Calculated properties

With DFT-PBEsol, we obtain for ZnInGaTeS3 (P1) a max. Γ phonon freq. (computed cell) of 326.8 cm-1, a mixing energy relative to ZnInGaTe4 and ZnInGaS4 in the I-4 structure of 20.46 meV atom⁻¹ and a directionally averaged hole effective mass (harmonic mean) of 0.280 m₀.
With DFT-r2SCAN, we obtain for HgAg2GeTe2S2 (C2) a max. Γ phonon freq. (computed cell) of 355.6 cm-1 and a mixing energy relative to Ag2HgGeS4 and Ag2HgGeTe4 in the I-42m structure of 10.75 meV atom⁻¹.
Calculations on Ni2SrBaO6 (Fm-3m) with DFT-r2SCAN yield a max. Γ phonon freq. (computed cell) of 435.6 cm-1 and a largest local spin magnetic moment μ_spin of 1.007 μ_B.
With MACE-MPA-0 (machine-learned potential), we obtain for PdCa2O4 (Cmmm) a max. Γ phonon freq. (computed cell) of 484.8 cm-1.
With DFT-PBEsol, we obtain for Ba2GeO4 (Pnma) a max. Γ phonon freq. (computed cell) of 746.9 cm-1.
With DFT-PBEsol, we obtain for chalcopyrite AgInS2 (I-42d) a max. Γ phonon freq. (computed cell) of 311.9 cm-1.
Calculations on TiCrN2 (P4/mmm) with MACE-MPA-0 (machine-learned potential) yield a max. Γ phonon freq. (computed cell) of 418.9 cm-1.
With DFT-HSE06, we obtain for MgGeZn2S2O2 (Pmm2) a max. Γ phonon freq. (computed cell) of 529.5 cm-1.
With DFT-PBEsol, we obtain for La4InAgS8 (F-43m) a max. Γ phonon freq. (computed cell) of 309.7 cm-1, a mixing energy relative to La5AgS8 and In5AgS8 in the F-43m structure of 20.69 meV atom⁻¹, a Poisson's ratio (Hill) of 0.360, a longitudinal acoustic velocity (polycrystalline average) of 4.233 km/s, a polycrystalline transverse sound velocity of 1.981 km/s and a θD from the mean sound velocity of 219.4 K.
Calculations on AgBS2 (I-42d) with r2SCAN+D4 yield a max. Γ phonon freq. (computed cell) of 654.6 cm-1.
With DFT-r2SCAN, we obtain for Pd2Rb4SeS3 (Cm) a max. Γ phonon freq. (computed cell) of 308.6 cm-1 and a mixing energy relative to Rb2PdS2 and Rb2PdSe2 in the Immm structure of 4.107 meV atom⁻¹.
Calculations on LaSrPTe (R3m) with DFT-r2SCAN yield a max. Γ phonon freq. (computed cell) of 240.1 cm-1.
Calculations on YAsO3 (R3m) with DFT-HSE06 yield a max. Γ phonon freq. (computed cell) of 794.1 cm-1.
Calculations on Bi2Te2Se (Cm) with r2SCAN+D3(BJ) yield a max. Γ phonon freq. (computed cell) of 158.2 cm-1 and a mixing energy relative to Bi2Te3 and Bi2Se3 in the R-3m structure of 10.97 meV atom⁻¹.
With HSE12s, we obtain for PbSnGe2CSi3 (Pm) a max. Γ phonon freq. (computed cell) of 902.3 cm-1.
Calculations on InBrCl2 (P1) with r2SCAN+D3(BJ) yield a max. Γ phonon freq. (computed cell) of 277.2 cm-1 and a mixing energy relative to InCl3 and InBr3 in the C2/m structure of 2.496 meV atom⁻¹.